Computed values

Formula; Symmetry; System; Theory; Remark; Result
indium gallium oxide (amorphous, 3 In per 1 Ga); -; "O atom (bonded to 2 In and 1 Ga; 2.72 Å from the defect) at interstitial H (charge -1; as a hydroxyl; nearest metals Ga at 2.3 Å, In at 2.6 Å, In at 2.8 Å, Ga at 3.0 Å and In at 3.3 Å)"; r²SCAN; "not checked against measurements; a learned potential made the glass; the structure isn't a minimum in HSE06; it may ionize in a larger cell; metals trap two of the electrons, and in HSE06 such forms are almost never as stable as charge +1; includes a lasting rearrangement of the glass; without the cell's charged background, about 0.2 eV higher per unit of positive charge; with the core hole its sign may differ"; "initial-state O 1s binding-energy shift (relative to its element's mean in the defect-free film) -0.10 eV; initial-state O 1s binding-energy shift (relative to the same atom without the defect) -0.01 eV"
Si2Cl6 adsorbed on Si-terminated CoSi2(111) precovered with 1.3 iPr-amd per nm²; -; 1.49 nm² cell, iPr-amd: N,N'-diisopropylacetamidinate; optB88-vdW//rev-vdW-DF2; "the same calculation in rev-vdW-DF2 missed its lab check on clean surfaces; the clean surface's cell may differ in width"; change in adsorption energy from the clean surface (positive if weaker) -0.10 eV
W_Hf near the a-HfO2/a-SiO2 interface; -; site in the amorphous HfO2 film, 0.3 Å off interface 2, CN = 7 (O); TASK; "one site in one model; shallow levels aren't counted; includes a wider rearrangement of the stack"; "stable charge with the Fermi level at the VBM of amorphous HfO2 2 e; stable charge with the Fermi level at the CBM of amorphous HfO2 -4 e"
polar orthorhombic (Pca21) HfO2 with Y on 6.25% of the cation sites and Ta on 6.25% of the cation sites; -; (001)-oriented film at +2% epitaxial strain, biaxial, one Hf28Y2Ta2O64 special quasirandom structure, uniform switching in which polar layers become spacers and vice versa; GGA-PBEsol; not checked against measurements; "switching barrier 12.1 meV per formula unit; energy of the reversed state relative to the start, with the dopants left in place -1.9 meV per formula unit; spontaneous polarization (half the charge switched along c) 46.3 μC/cm²"
cubic MgZn7Se8; #216; Na_Zn defect, ordered alloy, 24g site, 4 Se nearest neighbours at a mean 2.46 Å, under the growth conditions most favourable to the defect, Δμ_Na = -1.96 eV, Δμ_Zn = -1.66 eV; r2SCAN with HSE06 band edges; not checked against measurements; "formation energy with Fermi level at valence band top (charge +1) 1.94 eV; formation energy with Fermi level at valence band top (charge 0) 1.48 eV; formation energy with Fermi level at valence band top (charge -1) 1.87 eV; formation energy with Fermi level in mid gap 0.62 eV"
protonolysis reaction RhF6(g) + CH3CH2OH(g) → Rh(CH3CH2O)F5(g) + HF(g); -; -; ωB97X-D3(BJ); -; "Rh-F distance (reacting bond in the first reactant) 1.81 Å; Rh-F Mayer bond order (reacting bond in the first reactant) 0.90; Hirshfeld charge on the Rh in the first reactant 1.05 e; H-O distance (reacting bond in the second reactant) 0.96 Å; H-O Mayer bond order (reacting bond in the second reactant) 0.98"
monoclinic hafnia; -; nearest-neighbor V_Hf–W_Hf pair, net magnetization 1 μB (q = -1), 0 μB (q = -2); HSE06; "one charge is never the lowest (negative U); from an extrapolated curve; such barriers missed their lab check, and real ones can be far lower"; Marcus capture barrier (electron capture at charge -1) 1.23 eV
protonolysis reaction GeCl(OH)3(g) + H2O(g) → Ge(OH)4(g) + HCl(g); -; -; PW6B95-D3(BJ)//ωB97X-D3(BJ); the same calculation in ωB97M-V missed its lab check on activation energies; activation enthalpy at 298 K (from separated reactants, singlet path) 41.4 kJ/mol
3.0×10²¹ cm⁻³ Be-doped SiC (polytype 4H, P63mc, C-site dopant fraction 6.25%); -; ordered neutral k-site dopants, 4 Si neighbors, undoped-host lattice (r2SCAN), site sym. 3m, w/o SOC; HSE06 on r2SCAN geometries; "not checked against measurements; another form is close in energy, and other methods may prefer it; the valence band edge is ill-defined"; "theoretical mean energy of the minority-spin Be p level in the gap (above the valence band edge) 0.75 eV; theoretical bottom of the minority-spin Be p level in the gap (above the valence band edge) 0.41 eV; theoretical top of the minority-spin Be p level in the gap (above the valence band edge) 0.95 eV; filling of the minority-spin Be p level in the gap 90 %; share on Be of the minority-spin Be p level in the gap 29 %"
gas-phase abstraction Co(Me-amd)2 + CH3 → Co(CH3NC(CH2)NCH3)(Me-amd) + CH4; -; Me-amd: N,N'-dimethylacetamidinate; PBE0-D3(BJ)//ωB97X-D3(BJ); the same calculation in ωB97M-V missed its lab check on activation energies; activation enthalpy at 298 K (from separated reactants, quintet path) 28.3 kJ/mol
hexagonal niobium disilicide (NbSi2); #180; free-standing wire, 0.58 nm across and running along [10-10],, wire stoichiometry Nb5Si10, 15 atoms in the 1D unit cell; r²SCAN; "this method missed its lab check on elements' work functions; partly reconstructed from the ideal cut"; work function 4.08 eV
AlN(10-10) fully covered with Al-NH2 and N-H groups (one NH2 per top Al, one H per top N); -; "surface N atom (bonded to 2 H and Al, and to Al of the adsorbate; donating 2 H bonds to N; level with the adsorbate-free surface's top heavy atom) beside the adsorbed product of the step N-AlMe2* + N2H4 → N-AlMe(NHNH2)* + CH4 (earlier: AlMe3 monomer binds at N-H and loses Me as CH4), at a coverage of 1.08/nm²"; HSE06 ΔSCF on r2SCAN+rVV10 geometries; "its lab check passed, but had no case like this; the product may have lower forms"; "core-level N 1s binding energy (from the vacuum level of the adsorbate-free surface, calibrated to one measured line) 402.74 eV; core-level N 1s binding-energy shift (relative to the substrate's own line) 1.80 eV"
second intermediate (Int2) for HF2⁻ attack on Sn(OH)3-OSn(OH)3 (a cluster representing SnO2) leading to Sn–O bond rupture in water; -; "6 further explicit waters, etchant at 1 mol/L, a path on which the metal first binds the new group; at this point: with the bond whole and a new group other than water on the metal"; B3LYP-D4/C-PCM; -; Sn-O distance (bond to the leaving group) 2.130 Å
reaction in water in which H2O2, acting with HF, oxidizes the Ge–Si bond of Ge(OH)3-SiH3 (a molecular model of SiGe); -; stepwise oxidation by 1 molar preassociated etchant with 3 added explicit waters; LC-ωPBE-D3(BJ)/SMD//B3LYP-D4; "this method missed its lab check; the change with temperature is unreliable; ωB97M-V's barriers for Ge and SiGe are far above those from measured etch rates"; log10 of the Eyring rate per bond in s⁻¹ (80 °C, 1 mol/L of preassociated etchant) -3.3
post-reaction complex of the gas-phase protolysis PtF6 + (CH3)2NNH2 → Pt(CH3N(CH3)NH)F5 + HF; -; spin multiplicity 3; r2SCAN-D4//ωB97X-D3(BJ); "not checked against measurements; strong spin-orbit coupling is left out"; enthalpy at 298 K relative to the separated reactants -339.4 kJ/mol
InGaZnO4 (R3m) with Ta on 4% of the Ga sites (4.9×10²⁰ cm⁻³); -; crystal with Ga and Zn in separate layers, periodic array of neutral dopants, at the undoped r2SCAN lattice, no spin-orbit coupling; LAK on r2SCAN geometries; the same calculation in HSE06 missed its lab check; theoretical change in the band gap on doping (between the host-like band edges) 0.000 eV